Simulation summary

Crystal, Space group, Case, Theory, Remark, Formation enthalpy [eV/atom], experimental value
monoclinic Sc₆SiSe₃S₂, C2/m, -, hybrid DFT (HSE06), doubtful: it includes the strain energy of another functional's geometry, -1.75, -
monoclinic ordered Cd₀.₈Hg₀.₂Se₀.₂Te₀.₈, Cm, -, DFT (PBEsol), doubtful: it relaxed to a cell whose proportions differ from the given one's by over 8%, -0.36, -
tetragonal Mg₂Au₃Bi, P4/mmm, -, DFT (PBEsol), -, -0.38, -
tetragonal CaCo₂N₂, I4/mcm, -, DFT (PBEsol), -, -0.42, -
monoclinic Ca₃MgMo₄O₁₆, C2, -, MS2, doubtful: it includes the strain energy of another functional's geometry, -2.53, -
Sc2PdZn6, C2/m, -, r²SCAN-L, doubtful: it includes the strain energy of another functional's geometry, -0.34, -
hexagonal ZrNbAlC, P6̄m2, -, DFT-LDA, doubtful: it includes the strain energy of another functional's geometry, -0.66, -
orthorhombic FePt₃Cu₂, Cmmm, -, DFT (PBEsol), -, -0.17, -
GdAu2In, Fm-3m, -, SevenNet-l3i5 (machine-learned potential), -, -0.71, -
monoclinic CoTi₂S₄, C2/m, -, MACE-MPA-0 (machine-learned potential), -, -1.15, -
tetragonal LaVNiP₂, I4̄m2, -, DFT (PBEsol), -, -1.04, -
TaW3SSe7, Cm, -, r²SCAN+D3(BJ), -, -0.73, -
orthorhombic ordered Pt₂Al₀.₅Ga₀.₅, Pmc2₁, -, DFT (PBEsol), -, -0.63, -
monoclinic Ag₃Sn₄, C2/m, -, r²SCAN+SOC, doubtful: it includes the strain energy of another functional's geometry, 0.11, -
hexagonal Zr₂TiAl₃, P6₃/mmc, -, PET-MAD-S 1.6 (machine-learned potential), -, -0.51, -
tetragonal Ti₃NbFe₂, P4/mmm, -, DFT (r2SCAN), -, -0.13, -
tetragonal TiIr₂In, P4/mmm, -, r²SCAN+rVV10, -, -0.64, -
orthorhombic YTeBr, Pmmn, "sheet, 1 monolayer", mBEEF, doubtful: it includes the strain energy of another functional's geometry, -1.88, -
tetragonal ordered CuS₀.₅Te₀.₅, I4̄2d, -, r²SCAN-L, doubtful: it includes the strain energy of another functional's geometry, -0.17, -
monoclinic V₆Mo, C2/m, -, hybrid DFT (HSE06), doubtful: it includes the strain energy of another functional's geometry, -0.05, -
orthorhombic K₂SiAs₂, Ibam, -, vdW-DF3-opt1, -, -0.49, -
tetragonal Hf₂TiCrN₄, I4̄m2, -, r²SCAN+rVV10, doubtful: it includes the strain energy of another functional's geometry, -1.68, -
tetragonal cadmium diarsenide, P4₁2₁2, -, DFT-LDA, doubtful: it includes the strain energy of another functional's geometry, 0.00, "CdAs2 (tetragonal, I4122): formation enthalpy = -17.5 kJ/mol (298 K)"
rhombohedral Pt₅Cu₃, R3̄m, -, r²SCAN+SOC, -, -0.15, -